Simulation summary

Compound	Case	Method	Result
intermediate in the aqueous oxidation of the Si-Sn bond of SiH3-SnH3 (a cluster model of SiGeSn) by HO2⁻	3 further explicit waters, etchant at 1 mol/L, multistep oxidation; at this point: adduct	B3LYP-D4/C-PCM	interatomic distance r(Si-Sn) for the bond to the departing group 2.618 angstrom; length of the new Si-O bond 1.934 angstrom; ∠(new ligand–central atom–leaving group) 82 deg
first transition state in the aqueous oxidation of the Si-Sn bond of Si(OH)3-SnH3 (a cluster model of SiGeSn) by HO2⁻	3 further explicit waters, etchant at 1 mol/L, multistep oxidation; at this point: Si-O forms	B3LYP-D4/C-PCM	interatomic distance r(Si-Sn) for the bond to the departing group 2.578 angstrom; magnitude of the unstable-mode frequency 88 cm^-1; d(Si–O) of the forming bond 2.240 angstrom; angle between the forming bond and the leaving-group bond 80 deg
TS1 (aqueous Si–Sn cleavage by OH⁻, SiH$_3$-SnH$_3$ cluster model of SiGeSn)	3 further explicit waters, etchant at 1 mol/L, associative path; at this point: Si-O forms	B3LYP-D4/C-PCM	interatomic distance r(Si-Sn) for the bond to the departing group 2.564 angstrom; magnitude of the unstable-mode frequency 116 cm^-1; d(Si–O) of the forming bond 2.413 angstrom; angle between the forming bond and the leaving-group bond 80 deg
aqueous Si(OH)3-SnH3	before any attack on the bond shown by the dash	B3LYP-D4/C-PCM	interatomic distance r(Si-Sn) for the bond to the departing group 2.579 angstrom
intermediate 2 of the SiF$_3$-SnH$_3$ + OH⁻ reaction in water (Si–Sn scission, cluster model of SiGeSn)	3 further explicit waters, etchant at 1 mol/L, associative path; at this point: with the bond broken and a new group on the center	B3LYP-D4/C-PCM	interatomic distance r(Si-Sn) for the bond to the departing group 4.843 angstrom; length of the new Si-O bond 1.573 angstrom; ∠(new ligand–central atom–leaving group) 76 deg
second intermediate in the aqueous cleavage of the Si-Sn bond of Si(OH)3-SnH3 (a cluster model of SiGeSn) by water	3 further explicit waters, in pure water, associative path; at this point: with the bond broken and a new group on the center	B3LYP-D4/C-PCM	interatomic distance r(Si-Sn) for the bond to the departing group 4.247 angstrom
sixth transition state in the aqueous oxidation of the Si-Sn bond of SiF3-SnH3 (a cluster model of SiGeSn) by HO2⁻	3 further explicit waters, etchant at 1 mol/L, multistep oxidation; at this point: Si-Sn forms	B3LYP-D4/C-PCM	interatomic distance r(Si-Sn) for the bond to the departing group 3.108 angstrom; magnitude of the unstable-mode frequency 71 cm^-1
SiH$_3$-SnH$_3$ (SiGeSn cluster model) + F⁻ at TS1 of aqueous Si-Sn bond cleavage	3 further explicit waters, etchant at 1 mol/L, associative path; at this point: Si-F forms	B3LYP-D4/C-PCM	interatomic distance r(Si-Sn) for the bond to the departing group 2.630 angstrom; magnitude of the unstable-mode frequency 121 cm^-1; d(Si–F) of the forming bond 2.311 angstrom; angle between the forming bond and the leaving-group bond 180 deg
fourth intermediate in the aqueous oxidation of the Si-Sn bond of SiF3-SnH3 (a cluster model of SiGeSn) by HO2⁻	3 further explicit waters, etchant at 1 mol/L, multistep oxidation; at this point: with the bond broken and a new group on the center	B3LYP-D4/C-PCM	interatomic distance r(Si-Sn) for the bond to the departing group 4.805 angstrom
TS3 for Si–Sn bond cleavage in SiH$_3$-SnH$_3$ (SiGeSn cluster model) by aqueous OH⁻	3 further explicit waters, etchant at 1 mol/L, associative path; at this point: H transfer	B3LYP-D4/C-PCM	interatomic distance r(Si-Sn) for the bond to the departing group 4.334 angstrom; magnitude of the unstable-mode frequency 1094 cm^-1
TS3 for Si–Sn bond cleavage in SiF$_3$-SnH$_3$ (SiGeSn cluster model) by aqueous HF$_2$⁻	3 further explicit waters, etchant at 1 mol/L, associative path; at this point: Si-Sn breaks	B3LYP-D4/C-PCM	interatomic distance r(Si-Sn) for the bond to the departing group 3.454 angstrom; magnitude of the unstable-mode frequency 36 cm^-1
intermediate 2 of the aqueous SiF$_3$-SnH$_3$ + HF reaction (Si-Sn bond breaking, cluster model of SiGeSn)	3 further explicit waters, etchant at 1 mol/L, associative path; at this point: with the bond broken and a new group on the center	B3LYP-D4/C-PCM	interatomic distance r(Si-Sn) for the bond to the departing group 4.481 angstrom
second intermediate in the aqueous oxidation of the Si-Sn bond of SiF3-SnH3 (a cluster model of SiGeSn) by HO2⁻	3 further explicit waters, etchant at 1 mol/L, multistep oxidation; at this point: with the bond broken and a new group on the center	B3LYP-D4/C-PCM	interatomic distance r(Si-Sn) for the bond to the departing group 4.604 angstrom; length of the new Si-O bond 1.575 angstrom; ∠(new ligand–central atom–leaving group) 92 deg
TS1 for Si-Sn hydrolysis of SiF$_3$-SnH$_3$ (SiGeSn cluster model) in water	3 further explicit waters, in pure water, associative path; at this point: Si-O forms	B3LYP-D4/C-PCM	interatomic distance r(Si-Sn) for the bond to the departing group 2.575 angstrom; magnitude of the unstable-mode frequency 96 cm^-1; d(Si–O) of the forming bond 2.220 angstrom; angle between the forming bond and the leaving-group bond 84 deg
the first transition state in the aqueous cleavage of the Si-Sn bond of SiH2(OH)-SnH3 (a cluster model of SiGeSn) by HF	3 further explicit waters, etchant at 1 mol/L, associative path; at this point: Si-F forms and 2 H transfers	B3LYP-D4/C-PCM	interatomic distance r(Si-Sn) for the bond to the departing group 2.601 angstrom; magnitude of the unstable-mode frequency 527 cm^-1; d(Si–F) of the forming bond 1.932 angstrom; angle between the forming bond and the leaving-group bond 85 deg
seventh transition state in the aqueous oxidation of the Si-Sn bond of SiF3-SnH3 (a cluster model of SiGeSn) by HO2⁻	3 further explicit waters, etchant at 1 mol/L, multistep oxidation; at this point: Si-O breaks	B3LYP-D4/C-PCM	interatomic distance r(Si-Sn) for the bond to the departing group 2.623 angstrom; magnitude of the unstable-mode frequency 54 cm^-1